First-principles data

| crystal | system | functional | remark | result |
|---|---|---|---|---|
| pair of neutral K and Kr atoms in vacuum | lowest electronic state found, relative to the separate atoms | scalar-relativistic r2SCAN | not checked against measurements | pair potential V(r) at r = 1.2 Å 68.80 eV; pair potential V(r) at r = 1.3 Å 50.15 eV; pair potential V(r) at r = 1.4 Å 37.02 eV; pair potential V(r) at r = 1.5 Å 27.21 eV; pair potential V(r) at r = 1.6 Å 20.00 eV; pair potential V(r) at r = 1.8 Å 10.70 eV |
| pair of neutral Na and Ta atoms in vacuum | lowest electronic state found, relative to the separate atoms | scalar-relativistic r2SCAN | not checked against measurements | pair potential V(r) at r = 0.6 Å 634.3 eV; pair potential V(r) at r = 0.7 Å 362.1 eV; pair potential V(r) at r = 0.8 Å 219.5 eV |
| pair of neutral He and Co atoms in vacuum | lowest electronic state found, relative to the separate atoms | scalar-relativistic r2SCAN | not checked against measurements; r2SCAN's free Co atom has a configuration that isn't the lowest in CCSD(T) | pair potential V(r) at r = 0.45 Å 162.5 eV; pair potential V(r) at r = 0.5 Å 119.0 eV; pair potential V(r) at r = 0.6 Å 67.42 eV; pair potential V(r) at r = 0.7 Å 39.67 eV; pair potential V(r) at r = 0.8 Å 23.50 eV; pair potential V(r) at r = 0.9 Å 13.88 eV |
| pair of neutral He and Ca atoms in vacuum | lowest electronic state found, relative to the separate atoms | scalar-relativistic r2SCAN | not checked against measurements | pair potential V(r) at r = 1.2 Å 8.738 eV; pair potential V(r) at r = 1.3 Å 6.022 eV; pair potential V(r) at r = 1.4 Å 4.162 eV; pair potential V(r) at r = 1.5 Å 2.907 eV; pair potential V(r) at r = 1.6 Å 2.068 eV; pair potential V(r) at r = 1.8 Å 1.143 eV |
| pair of neutral Li and Y atoms in vacuum | lowest electronic state found, relative to the separate atoms | scalar-relativistic Hartree-Fock | not checked against measurements | pair potential V(r) at r = 1.4 Å 7.837 eV; pair potential V(r) at r = 1.5 Å 5.619 eV; pair potential V(r) at r = 1.6 Å 4.113 eV; pair potential V(r) at r = 1.8 Å 2.291 eV; pair potential V(r) at r = 2 Å 1.244 eV; pair potential V(r) at r = 2.2 Å 0.588 eV |
| pair of neutral F and Au atoms in vacuum | lowest electronic state found, relative to the separate atoms | scalar-relativistic LDA | not checked against measurements | pair potential V(r) at r = 1.2 Å 21.47 eV; pair potential V(r) at r = 1.3 Å 10.27 eV; pair potential V(r) at r = 1.4 Å 3.570 eV; pair potential V(r) at r = 1.5 Å -0.322 eV; pair potential V(r) at r = 1.6 Å -2.482 eV; pair potential V(r) at r = 1.8 Å -4.069 eV |
| pair of neutral Ba and Pt atoms in vacuum | lowest electronic state found, relative to the separate atoms | scalar-relativistic LDA | not checked against measurements; lacks spin-orbit coupling, which matters here | pair potential V(r) at r = 2 Å -3.800 eV; pair potential V(r) at r = 2.2 Å -5.705 eV |
| an isolated pair of neutral Cr and As atoms | lowest electronic state found, relative to the separate atoms | scalar-relativistic LDA | not checked against measurements | pair potential V(r) at r = 0.25 Å 8406.7 eV; pair potential V(r) at r = 0.3 Å 5467.2 eV; pair potential V(r) at r = 0.35 Å 3768.6 eV; pair potential V(r) at r = 0.4 Å 2597.3 eV; pair potential V(r) at r = 0.45 Å 1798.0 eV; pair potential V(r) at r = 0.5 Å 1280.4 eV |
| pair of neutral V and Ni atoms in vacuum | lowest electronic state found, relative to the separate atoms | scalar-relativistic LDA | not checked against measurements | pair potential V(r) at r = 1.8 Å -3.634 eV; pair potential V(r) at r = 2 Å -3.889 eV |
| an isolated pair of neutral Cl and Fe atoms | lowest electronic state found, relative to the separate atoms | scalar-relativistic Hartree-Fock | not checked against measurements | pair potential V(r) at r = 1.8 Å -0.652 eV |
| pair of neutral Ni and Au atoms in vacuum | lowest electronic state found, relative to the separate atoms | scalar-relativistic ωB97M-V | not checked against measurements | pair potential V(r) at r = 0.8 Å 446.6 eV; pair potential V(r) at r = 0.9 Å 268.4 eV; pair potential V(r) at r = 1 Å 166.1 eV; pair potential V(r) at r = 1.1 Å 104.5 eV; pair potential V(r) at r = 1.2 Å 66.28 eV; pair potential V(r) at r = 1.3 Å 42.07 eV |
| homonuclear pair of neutral potassium atoms in isolation | lowest electronic state found, relative to the separate atoms | scalar-relativistic ωB97M-V | not checked against measurements | pair potential V(r) at r = 1.8 Å 7.385 eV; pair potential V(r) at r = 2 Å 3.810 eV; pair potential V(r) at r = 2.2 Å 1.974 eV; pair potential V(r) at r = 2.4 Å 0.998 eV; pair potential V(r) at r = 2.6 Å 0.430 eV; pair potential V(r) at r = 2.8 Å 0.058 eV |
| an isolated pair of neutral Li and Pd atoms | lowest electronic state found, relative to the separate atoms | scalar-relativistic ωB97M-V | not checked against measurements | pair potential V(r) at r = 1.4 Å 2.980 eV; pair potential V(r) at r = 1.5 Å 1.515 eV; pair potential V(r) at r = 1.6 Å 0.523 eV; pair potential V(r) at r = 1.8 Å -0.615 eV |
| pair of neutral K and Sn atoms in vacuum | lowest electronic state found, relative to the separate atoms | scalar-relativistic LDA | not checked against measurements | pair potential V(r) at r = 0.25 Å 9837.6 eV; pair potential V(r) at r = 0.3 Å 6524.9 eV; pair potential V(r) at r = 0.35 Å 4398.8 eV; pair potential V(r) at r = 0.4 Å 3087.8 eV; pair potential V(r) at r = 0.45 Å 2241.1 eV; pair potential V(r) at r = 0.5 Å 1674.8 eV |
| pair of neutral Cr and Ru atoms in vacuum | lowest electronic state found, relative to the separate atoms | scalar-relativistic LDA | not checked against measurements | pair potential V(r) at r = 1.2 Å 28.61 eV; pair potential V(r) at r = 1.3 Å 13.34 eV; pair potential V(r) at r = 1.4 Å 4.372 eV; pair potential V(r) at r = 1.5 Å -0.633 eV; pair potential V(r) at r = 1.6 Å -3.226 eV; pair potential V(r) at r = 1.8 Å -4.712 eV |
| pair of neutral Ti and Br atoms in vacuum | lowest electronic state found, relative to the separate atoms | scalar-relativistic CCSD(T) | not checked against measurements | pair potential V(r) at r = 1.5 Å 12.96 eV; pair potential V(r) at r = 1.6 Å 7.206 eV; pair potential V(r) at r = 1.8 Å 0.554 eV; pair potential V(r) at r = 2 Å -2.239 eV; pair potential V(r) at r = 2.2 Å -3.240 eV |
| an isolated pair of neutral Ba and Ta atoms | lowest electronic state found, relative to the separate atoms | scalar-relativistic r2SCAN | not checked against measurements | pair potential V(r) at r = 0.9 Å 489.6 eV; pair potential V(r) at r = 1 Å 312.0 eV; pair potential V(r) at r = 1.1 Å 201.9 eV |
| pair of neutral W and Pt atoms in vacuum | lowest electronic state found, relative to the separate atoms | scalar-relativistic r2SCAN | not checked against measurements; lacks spin-orbit coupling, which matters here | pair potential V(r) at r = 1.8 Å 1.036 eV; pair potential V(r) at r = 2 Å -3.022 eV; pair potential V(r) at r = 2.2 Å -4.051 eV |
| pair of neutral B and Zr atoms in vacuum | lowest electronic state found, relative to the separate atoms | scalar-relativistic r2SCAN | not checked against measurements | pair potential V(r) at r = 0.4 Å 848.3 eV; pair potential V(r) at r = 0.45 Å 614.0 eV; pair potential V(r) at r = 0.5 Å 455.3 eV; pair potential V(r) at r = 0.6 Å 265.8 eV |
| pair of neutral Kr and Pd atoms in vacuum | lowest electronic state found, relative to the separate atoms | scalar-relativistic Hartree-Fock | not checked against measurements | pair potential V(r) at r = 2.2 Å 1.238 eV; pair potential V(r) at r = 2.4 Å 0.616 eV |
| an isolated pair of neutral Mn and Re atoms | lowest electronic state found, relative to the separate atoms | scalar-relativistic ωB97M-V | not checked against measurements | pair potential V(r) at r = 0.7 Å 687.7 eV; pair potential V(r) at r = 0.8 Å 382.6 eV; pair potential V(r) at r = 0.9 Å 219.0 eV |
| pair of neutral Fe and Ta atoms in vacuum | lowest electronic state found, relative to the separate atoms | scalar-relativistic MP2 | not checked against measurements; lacks spin-orbit coupling, which matters here | pair potential V(r) at r = 1 Å 116.2 eV; pair potential V(r) at r = 1.1 Å 64.06 eV |
| pair of neutral Br and Rh atoms in vacuum | lowest electronic state found, relative to the separate atoms | scalar-relativistic r2SCAN | not checked against measurements | pair potential V(r) at r = 0.3 Å 9667.4 eV; pair potential V(r) at r = 0.45 Å 3266.2 eV; pair potential V(r) at r = 0.5 Å 2322.7 eV; pair potential V(r) at r = 0.6 Å 1263.8 eV; pair potential V(r) at r = 0.7 Å 748.4 eV; pair potential V(r) at r = 0.8 Å 462.6 eV |
| pair of neutral Lu and Hf atoms in vacuum | lowest electronic state found, relative to the separate atoms | scalar-relativistic LDA | not checked against measurements; lacks spin-orbit coupling, which matters here | pair potential V(r) at r = 1.1 Å 150.9 eV; pair potential V(r) at r = 1.2 Å 93.15 eV; pair potential V(r) at r = 1.3 Å 57.87 eV; pair potential V(r) at r = 1.4 Å 36.00 eV; pair potential V(r) at r = 1.5 Å 21.99 eV; pair potential V(r) at r = 1.6 Å 13.13 eV |
| pair of neutral V and Ba atoms in vacuum | lowest electronic state found, relative to the separate atoms | scalar-relativistic r2SCAN | not checked against measurements | pair potential V(r) at r = 0.7 Å 636.5 eV; pair potential V(r) at r = 0.8 Å 399.5 eV; pair potential V(r) at r = 0.9 Å 258.6 eV |
| homonuclear pair of neutral nitrogen atoms in isolation | lowest electronic state found, relative to the separate atoms | scalar-relativistic CCSD(T) | not checked against measurements | pair potential V(r) at r = 0.25 Å 761.1 eV; pair potential V(r) at r = 0.35 Å 374.7 eV; pair potential V(r) at r = 0.4 Å 274.8 eV; pair potential V(r) at r = 0.45 Å 197.9 eV; pair potential V(r) at r = 0.5 Å 139.2 eV; pair potential V(r) at r = 0.6 Å 64.03 eV |
| pair of neutral Ga and Kr atoms in vacuum | lowest electronic state found, relative to the separate atoms | scalar-relativistic Hartree-Fock | not checked against measurements | pair potential V(r) at r = 0.25 Å 11299.6 eV; pair potential V(r) at r = 0.3 Å 7331.6 eV; pair potential V(r) at r = 0.35 Å 4880.0 eV; pair potential V(r) at r = 0.4 Å 3413.9 eV; pair potential V(r) at r = 0.45 Å 2448.5 eV; pair potential V(r) at r = 0.5 Å 1783.1 eV |
| an isolated pair of neutral Ne and Ba atoms | lowest electronic state found, relative to the separate atoms | scalar-relativistic ωB97M-V | not checked against measurements | pair potential V(r) at r = 2 Å 2.343 eV; pair potential V(r) at r = 2.2 Å 1.113 eV; pair potential V(r) at r = 2.4 Å 0.557 eV; pair potential V(r) at r = 2.6 Å 0.309 eV; pair potential V(r) at r = 2.8 Å 0.194 eV; pair potential V(r) at r = 3 Å 0.131 eV |
| an isolated pair of neutral Hf and Bi atoms | lowest electronic state found, relative to the separate atoms | scalar-relativistic PBE0 | not checked against measurements | pair potential V(r) at r = 1 Å 346.8 eV; pair potential V(r) at r = 1.1 Å 224.2 eV |
| pair of neutral In and Sn atoms in vacuum | lowest electronic state found, relative to the separate atoms | scalar-relativistic CCSD(T) | not checked against measurements | pair potential V(r) at r = 1 Å 285.9 eV; pair potential V(r) at r = 1.1 Å 183.6 eV; pair potential V(r) at r = 1.2 Å 117.6 eV; pair potential V(r) at r = 1.3 Å 75.44 eV; pair potential V(r) at r = 1.4 Å 48.77 eV; pair potential V(r) at r = 1.5 Å 31.70 eV |
| pair of neutral Co and Tl atoms in vacuum | lowest electronic state found, relative to the separate atoms | scalar-relativistic MP2 | not checked against measurements; lacks spin-orbit coupling, which matters here | pair potential V(r) at r = 1 Å 182.7 eV; pair potential V(r) at r = 1.1 Å 118.0 eV; pair potential V(r) at r = 1.2 Å 76.99 eV; pair potential V(r) at r = 2 Å 0.185 eV; pair potential V(r) at r = 2.2 Å -0.718 eV; pair potential V(r) at r = 2.4 Å -1.289 eV |
| pair of neutral He and Ru atoms in vacuum | lowest electronic state found, relative to the separate atoms | scalar-relativistic r2SCAN | not checked against measurements | pair potential V(r) at r = 0.7 Å 67.69 eV; pair potential V(r) at r = 0.8 Å 41.00 eV; pair potential V(r) at r = 0.9 Å 25.18 eV; pair potential V(r) at r = 1 Å 15.46 eV; pair potential V(r) at r = 1.1 Å 9.467 eV; pair potential V(r) at r = 1.2 Å 5.814 eV |